{"formula": "S diffusion along the Σ3 (112)[1-10] symmetric tilt grain boundary in bcc Mo", "xc": "DFT-PBEsol", "remark": "the same calculation in r2SCAN missed its lab check", "energy penalty for substitutional occupancy by S relative to its most stable state there [eV]": 0.00, "S interstitial(cy) energy relative to the S ground-state configuration there [eV]": 1.07}